| formula | symmetry | system | functional | result |
|---|---|---|---|---|
| Hg2NI | P63/mmc | on the lattice of Hg2NBr | DFT-HSE06 | mean NN distance 2.388 Å; d$_{avg}$ (I site to first-shell neighbours) 3.489 Å |
| HfTi3O8 | Cm | +1% biaxial strain in the (001) plane | DFT-PBEsol | effective mass of electrons 0.69 m₀ |
| V$_{4}$MnRu | P4/mmm | - | MS0 | D(E) averaged from about 0.2 eV below to about 0.2 eV above E$_{F}$ 0.590 states/eV per atom |
| HfZr2TiO8 | C222 | -1.5% biaxial strain in the (010) plane | DSH | theoretical E$_{g}$ (direct) 6.103 eV |
| Ni3Al | Cmmm | - | DFT (LDA) | V/N 10.6 Å^3/atom |
| Ta$_{2}$PtSi$_{2}$ | Immm | - | DFT-r2SCAN | incompressibility 237 GPa |
| ScVTa$_{2}$O$_{8}$ | P2 | biaxially strained by -1.5% in the (001) plane | DFT-r2SCAN | maximum local spin moment 1.823 μ_B; E$_{strain}$ 6.100 meV atom⁻¹; mean biaxial stress (tension positive) -5.457 GPa |
| LaFCl$_{2}$ | R3m | - | rev-vdW-DF2 | effective mass of electrons 2.12 m₀ |
| A15 V3Pb | Pm-3n | - | DFT-r2SCAN | D(E) averaged from about 0.2 eV below to about 0.2 eV above E$_{F}$ 1.276 states/eV per atom |
| La12PdAuIn4 | P-62m | -0.75% biaxial strain in the (0001) plane | BEEF-vdW | D(E) averaged from about 0.4 eV below to about 0.4 eV above E$_{F}$ 1.440 states/eV per atom; E$_{strain}$ 0.187 meV atom⁻¹; mean biaxial stress (tension positive) -0.264 GPa |
| ordered Cd$_{0.25}$Zn$_{0.75}$O | R$\bar{3}$m | biaxially strained by +2% in the (0001) plane | DFT-r2SCAN | onset of the high-absorption region (α ≥ 10/μm) 2.878 eV; reflectance at 589 nm 18.11 %; refractive index at 589 nm 2.474; absorption index k at 589 nm 0.127; refractive index at 193 nm 2.071; absorption index k at 193 nm 0.824 |
| Cs$_{2}$LiVI$_{6}$ | P$\bar{3}$m1 | +1% axial strain in the [0001] direction | DFT-HSE06 | magnetic moment per atom 0.20 μB/atom |
| CoNi7B4 | Cmm2 | - | DFT-r2SCAN | crystallographic density D$_{x}$ 8.318 g/cc; mean NN distance 2.109 Å; a 4.198 Å; b lattice parameter 6.998 Å; unit-cell edge length c 6.973 Å; average nearest-neighbor distance at the 15-coordinate Co site 2.446 Å |
| Ca$_{4}$BiTe$_{2}$Br | Cmme | - | DFT-r2SCAN | ΔH$_{f}$ -1.73 eV/atom |
| ZnSb$_{2}$Te | R3m | - | HSE06+D3(BJ) | theoretical E$_{g}$ (direct) 0.653 eV; directionally averaged hole effective mass (harmonic mean) 0.251 m₀ |
| Sr$_{2}$AsCl | R$\bar{3}$m | - | DFT-HSE06 | Debye temperature (elastic) 224.2 K |